According to r2SCAN meta-GGA, hafnium-doped α-Ga$_{2}$O$_{3}$ (R-3c), 6.25% Ga-site substitution, 2.6×10²¹ cm⁻³ (periodic neutral impurities, r2SCAN lattice of the undoped host, spin-orbit coupling neglected) (remark: the same calculation in HSE06 missed its lab check) has a Fermi level above the valence band edge of 5.429 eV, an optical effective mass of the electrons of 0.584 m_e and a unscreened plasma energy of 2.47 eV.

At the HSE06 hybrid DFT level, a missing Ga atom near the Al$_{2}$O$_{3}$/Ga-terminated GaAs(001) interface (3.2 Å into the GaAs from interface 1, the upper cation-terminated (001) face of GaAs against Al2O3, at a site bonded to 4 As, Fermi level at the VBM of GaAs, against α-Ga) (remark: one site in one model; includes a wider rearrangement of the stack; a hybrid's energy for a metal is a doubtful reference; not checked against measurements) shows a formation energy (charge -1) of 3.45 eV.

According to r²SCAN+rVV10, a loss peak (mostly the symmetric C-H stretch of CH3 bonded to Si) in the infrared difference spectrum (after less before, reacting groups only, field normal to the surface, 20 cm-1 line width) of the step O-SiMe3* + HfCl4 → O-HfCl3* + SiMe3Cl (earlier: SiMe3(NMe2) binds at O-H and loses NMe2 as HNMe2) on α-cristobalite SiO2(101) with 4.9 single silanols per nm² (1.6 nm² cell) (remark: such values missed their lab check in r2SCAN+rVV10; the product may have lower forms) has a harmonic wavenumber of 3010 cm-1.

According to GGA-PBEsol, the band of the antisymmetric Hf-O stretch of O bonded to three Hf (the 3rd highest in wavenumber of 3 such; one mode per cell) at the reacting site before the step O-H* + (O)2HfCl2* → (O)3HfCl* + HCl (earlier: HfCl4 binds at O-H and loses Cl as HCl, then the grafted group loses Cl as HCl to another O-H; one surface proton had also moved) on hydroxylated m-HfO$_{2}$(001) (7.6 μ-OH per nm²) (lateral cell size 1.1 nm²) (remark: such values missed their lab check in r2SCAN+rVV10; less sure, as it couples to atoms that were held) has a harmonic wavenumber of 586 cm-1.

According to ωB97X-D3(BJ), the transition state of the gas-phase reaction CoCp(CO)2 + Si(OCH3)(OSiH3)3 → Co(CH3O)(CO)2 + Si(OSiH3)3(cyclo[CHCHCHCHCH]) (singlet path, step 2 of 2; second reactant: a molecular model of a methoxy group; surface modeled: silica) has a magnitude of the imaginary frequency of 63 cm-1 and a total Hirshfeld charge on the first reactant's atoms of 0.24 e.

According to r2SCAN meta-GGA, diffusion of the pair of substitutional Ti and a vacancy on Si sites in bulk tetragonal MoSi2 (remark: this method missed its lab check) has a migration barrier of 1.11 eV.

According to DD-r²SCAN, the Sc-vacancy pair ($\mathrm{Sc_{Si}}$–$\mathrm{V_{C}}$) in 4H-silicon carbide (hk configuration, C(h) and Si(k) sites, total magnetic moment 0 μ_B for q = +1 and 1 μ_B for q = 0) (remark: from an extrapolated curve; such barriers missed their lab check, and real ones can be far lower) has a classical capture barrier from the configuration-coordinate curves (electron capture at charge +1) of 1.10 eV.

At the r²SCAN+rVV10 level, a Cl atom (in Cl3Ti; bonded to Ti, and to La of the surface; accepting 2 H bonds from O; one of 2 alike) of the adsorbed product of the step O-H* + TiCl4 → O-TiCl3* + HCl on hydroxylated hexagonal La2O3(0001), with 10.0 OH per nm² (coverage 0.83 per nm²) (remark: one of several forms of this termination; the surface is metastable, as it has a lower form; the product may have lower forms) shows a bond length Cl-Ti of 2.40 Å, a bond length Cl-La (to the surface) of 3.31 Å, a shortest hydrogen-bond length from H to its acceptor (accepted from O) of 2.46 Å and a height above the adsorbate-free surface's top heavy atom of 1.4 Å.

According to HSE06-D3(BJ) on r²SCAN+rVV10 geometries, one He atom on free-standing graphene with a divacancy rebuilt as three pentagons and three heptagons (remark: r2SCAN+rVV10 missed its lab check on the few such cases measured) has an adsorption energy (in its physisorption well, negative if bound) of -0.020 eV.

According to r²SCAN on r²SCAN+rVV10 geometries, reacted trisilylamine (split into H7NSi3 (on N) and 2 × H (on Ga)) on clean GaN(10-10) surface (adsorbate coverage of 1.01 per nm²) (remark: other products may be lower) has a shift of the vacuum level by the adsorbate (relative to the adsorbate-free surface) of -0.32 eV.

According to r²SCAN ΔSCF, the Ca-Sn pair ($\mathrm{Ca_{Ga}}$–$\mathrm{Sn_{Ga}}$) in monoclinic gallium(III) oxide (charge 0, on the Ga site with 6 O at 1.94 to 2.07 Å, atom: O with 2 Ga at 1.87 to 2.07 Å, 1 Sn at 2.07 Å and 1 Ca at 2.30 Å, 2.1 Å from the defect) (remark: such values missed their lab check) has a core-level O 1s binding-energy shift (relative to the same site in the perfect crystal) of 0.01 eV, a core-level O 1s binding-energy shift (relative to the mean over O's sites in the perfect crystal) of 0.11 eV, an initial-state part of the O 1s shift (relative to the same site in the perfect crystal) of -0.09 eV and a final-state (screening) part of the O 1s shift (relative to the same site in the perfect crystal) of 0.10 eV.

According to DD-PBE0 on HSE06 geometries, Cr on the Zr site in monoclinic zirconium dioxide (space group P2$_{1}$/c) (charge 0, spin 1, about C1 symmetry, nucleus: Zr with 7 O at 2.04 to 2.28 Å, 3.1 Å from the atom with the most spin) (remark: hardly checked against measurements for such a metal; the isotropic part is numerically unsure by about 3 MHz; the isotropic part lacks core polarization) has an isotropic ⁹¹Zr hyperfine coupling a of -10.1 MHz.

According to rev-vdW-DF2, the reaction N2H4* → NH2NH* + H* on Ru(10-15) precovered with 1.8 (Cp) per nm² (1.69 nm² cell) (remark: not checked against measurements) has a reaction energy (each species adsorbed separately) of -0.59 eV.

According to r²SCAN on HSE06 geometries, the P-Y pair ($\mathrm{P_{Si}}$–$\mathrm{Y_{Hf}}$) in hafnium orthosilicate (space group I4$_{1}$/amd) (charge +1, spin 1/2, about Cs symmetry, nucleus: O with 1 Si at 1.60 Å and 2 Hf at 2.13 to 2.29 Å, 2.67 Å from the atom with the most spin, mean of 2 alike) (remark: the sign means little, as η is near 1) has a quadrupole coupling eQVzz/h of ¹⁷O of 1.87 MHz.

At the HSE06 on r²SCAN geometries level, an In atom (bonded to 6 O at 2.07 to 2.42 Å) in In-Zn-O in the amorphous phase (In:Zn at. ratio 2:1) (sample 8, generated by quenching, no defect introduced) (remark: such values missed their lab check, which had only other elements; a learned potential made the glass) shows a quadrupole coupling C_Q of ¹¹⁵In of 176 MHz.

At the optB88-vdW//rev-vdW-DF2 level, the reaction SiCl2N(CH3)2* → SiClN(CH3)2* + Cl* on Sc/Si-terminated ScSi(010) (axes c < a < b) (remark: not checked against measurements) shows a reaction energy (each species adsorbed separately) of -0.50 eV.

According to r2SCAN meta-GGA, a Ga atom (with a share of the trapped electrons; neighbours O at 1.85, 1.95 and 1.98 Å; nearest metal In at 2.66 Å; 2.41 Å from the defect) at interstitial H (charge -1; as a hydroxyl; nearest metals Zn at 2.4 Å, Ga at 2.4 Å, In at 2.6 Å, In at 2.8 Å and Zn at 3.0 Å) in amorphous In-Ga-Zn oxide (In:Ga:Zn = 2:1:3) (remark: not checked against measurements; a learned potential made the glass; metals trap two of the electrons, and in HSE06 such forms are almost never as stable as charge +1; without the cell's charged background, about 0.2 eV higher per unit of positive charge; with the core hole its sign may differ) has an initial-state Ga 1s binding-energy shift (relative to its element's mean in the defect-free film) of 0.26 eV and an initial-state Ga 1s binding-energy shift (relative to the same atom without the defect) of 0.21 eV.

According to r²SCAN+rVV10, (Si, Ce)-codoped t-HfO$_{2}$ (P42/nmc) with dopants on 3.12% and 3.12% of cation sites, respectively (fully relaxed Hf$_{30}$SiCeO$_{64}$ supercell, one special quasi-random structure) (remark: the tetragonal cell is distorted, and is tetragonal only on average) has an effective coordination number of O of 3.2 and a mean bond length of O of 2.102 Å.

At the optB88-vdW//rev-vdW-DF2 level, the dissociation of adsorbed MoF$_{5}$ into adsorbed MoF$_{4}$ and F on CO-precovered Mo(110) (10.7 CO per nm²) (simulation cell of 1.12 nm² in the surface plane) (remark: the same calculation in rev-vdW-DF2 missed its lab check on clean surfaces' barriers; it binds differently on the clean surface) shows an energy of the transition state less that on the clean surface, both relative to the gas of 2.85 eV.

According to rev-vdW-DF2, an ordered monolayer of the carboxylic acid C12H22O2 (R-COOH → RCOO* + ½ H2, R = undec-10-enyl) on pristine RuAl(110) (grafting density 5.32 molecules/nm², 2 per simulation cell) (remark: this kind of calculation missed its lab check; r2SCAN+rVV10's magnetism here may be an artefact) has a monolayer thickness (from the uncoated surface's top atom to the molecules', not counting H) of 15.1 Å.

At the PBEsol ΔSCF on r²SCAN+rVV10 geometries level, a Cl atom (bonded to P; one of 3 alike) of intact adsorbed PCl3 on 0.25 ML O(fcc)/Ir(111)-(2×2) (adsorbate coverage of 0.98 per nm²) (remark: not checked against measurements; at best metastable, as a reacted form is lower) shows a core-level Cl 2p3/2 binding-energy shift (relative to Cl bonded to P in gaseous PCl3, after adding the adsorbate-free surface's work function) of -1.56 eV.

According to PBE0-D3(BJ)/SMD//B3LYP-D4 with no outer waters and a literature proton hydration energy, the aqueous acid–base equilibrium [FeCl$_{3}$(H$_{2}$O)$_{3}$] ⇌ [FeCl$_{3}$(OH)(H$_{2}$O)]⁻ + H⁺ + H$_{2}$O (remark: the same calculation in ωB97M-V/SMD missed its lab check; the method's mean absolute error on like measurements is 4.1 log units) has a pKa at 25 °C of 2.5.

According to PBEsol ΔSCF on r²SCAN+rVV10 geometries, an N atom (in C6H18N3Ti; bonded to 2 C and Ti; one of 3 alike) of the adsorbed product of the step Ge-H* + Ti(NMe2)4 → Ge-Ti(NMe2)3* + HNMe2 on Ge(100)-(2×1) with two H atoms per dimer, one at each end (adsorbate coverage of 0.78 per nm²) (remark: not checked against measurements; the product may have lower forms) has a core-level N 1s binding-energy shift (relative to N bonded to 2 C and Ti in gaseous Ti(NMe2)4) of 0.05 eV.

According to r2SCAN meta-GGA, an In atom (bonded to 5 O; 2.64 Å from the defect) at an O vacancy holding two H (charge 0; as one H on metal and a hydroxyl; the missing O was bonded to 3 In; nearest metals In at 2.0 Å, In at 2.2 Å, In at 2.3 Å, Zn at 3.0 Å and In at 3.2 Å) in amorphous InGaZnO$_{4}$ (remark: such values missed their lab check, which had only other elements; a learned potential made the glass; includes a lasting rearrangement of the glass) has a quadrupole coupling C_Q of ¹¹⁵In of -206 MHz and a field-gradient asymmetry η of 0.80.

According to B3LYP-D4/C-PCM, the transition state in the aqueous cleavage of the Ge-Si bond of GeH2-Si on an edge of a ten-atom cage cut from silicon and capped with H, as on a (100) face, with Si elsewhere (a cluster model of SiGe) by HF2⁻ (3 further explicit waters, etchant at 1 mol/L, direct path with no adduct; at this point: Ge-F forms, Ge-Si breaks and H transfer) has a Ge-Si distance (bond to the leaving group) of 3.683 Å, a magnitude of the imaginary frequency of 1231 cm-1, a Ge-F distance (forming bond) of 1.853 Å and an angle between the forming bond and the bond to the leaving group of 164 degrees.

At the harmonic transition-state theory on rev-vdW-DF2 level, the dissociation of adsorbed (CH3)2NNH2 into adsorbed CH3N(CH2)NH2 and H on CH2CHCH2-precovered Rh(111) (3.0 CH2CHCH2 per nm²) (in-plane cell area 1.01 nm²) (remark: this method missed its lab check on clean surfaces' barriers; the barrier may be too high, as the path starts above the reactants' lowest state; the layer rearranges into a higher form than its reference, and a lower one may exist; any barrier to entering the layer is left out; may be too fast, as any rise to the separated fragments isn't counted) shows a log10 of the reaction probability per collision from the gas (300 °C, if the layer doesn't block it) of -4.3.

According to r²SCAN+rVV10, the ligand transfer F* + AlCl(CH3)2 → Cl* + AlF(CH3)2, which hands Cl to a top Pb atom (originally bonded to 7 F) on beta-PbF$_{2}$ (111) (lateral cell area of 1.35 nm²) (remark: may include a rearrangement of the surface) has a zero-point correction to the reaction energy (from the separated reactants to the separated products) of 0.02 eV.

According to r2SCAN meta-GGA, aluminum arsenide (space group F-43m) (biaxial tension, ε$_{xx}$ = ε$_{yy}$, σ$_{zz}$ = 0, z ⊥ (110)) has a distance between the Al-As neighbours that the load stretches most (at 0% biaxial strain) of 2.457 Å, a distance between the Al-As neighbours that the load stretches most (at 0.8% biaxial strain) of 2.471 Å, a distance between the Al-As neighbours that the load stretches most (at 2% biaxial strain) of 2.494 Å, a distance between the Al-As neighbours that the load stretches most (at 4% biaxial strain) of 2.534 Å, a distance between the Al-As neighbours that the load stretches most (at 6% biaxial strain) of 2.578 Å and a distance between the Al-As neighbours that the load stretches most (at 8% biaxial strain) of 2.625 Å.

According to PBEsol ΔSCF on HSE06 geometries, a C atom (bonded to 1 C at 1.55 Å and 3 Si at 1.89 to 1.94 Å; bonded to the added C; 1.3 Å into the 4H-SiC from the interface) at C on Si's site (charge -1; spin moment 1 μB; 2.3 Å into the 4H-SiC from the interface) in a stack of SiO2 on 4H-SiC(1-100) (remark: atoms' shifts narrowly missed their lab check; one small model of the interface) has an initial-state part of the C 1s shift (relative to the same atom without the defect) of 0.17 eV and a final-state (screening) part of the C 1s shift (relative to the same atom without the defect) of -0.02 eV.

At the r²SCAN+rVV10 level, AsH$_{3}$ on 1 ML H-capped Si(110) (one H atop each top Si) (adsorbed without dissociation, 0.80/nm²) shows a deformation energy of the surface of 0.00 eV, a deformation energy of the adsorbate of 0.00 eV, an interaction energy of the deformed adsorbate and surface of -0.14 eV, a nonlocal dispersion term of the adsorption energy of -0.10 eV, a zero-point energy change on adsorption of 0.02 eV and a highest harmonic wavenumber of the adsorbate of 2196 cm-1.

At the detailed balance with unit sticking on rev-vdW-DF2 level, Al(C$_{2}$H$_{5}$)$_{2}$F on Al-terminated Ni$_{2}$Al$_{3}$(10-11) (remark: this method missed its lab check on binding energies) shows a log10 of the desorption rate constant in s⁻¹ (200 °C) of -1.8, a log10 of the desorption rate constant in s⁻¹ (300 °C) of 1.6 and a log10 of the desorption rate constant in s⁻¹ (400 °C) of 4.0.

According to RPBE ΔSCF on r²SCAN+rVV10 geometries, a C atom (in C8H10O2Ru; bonded to 3 H and C; one of 2 alike) of the adsorbed product of the step Ru(dmbd)(CO)3 → Ru(dmbd)(CO)2* + CO* (dmbd = 2,3-dimethylbutadiene) on bare Ta(110) slab (adsorbate coverage of 0.81 per nm²) (remark: not checked against measurements; the product may have lower forms; a charge-transfer final state, so the main line may lie higher) has a core-level C 1s binding-energy shift (relative to C bonded to 3 H and C in gaseous Ru(dmbd)(CO)3, after adding the adsorbate-free surface's work function) of -1.51 eV.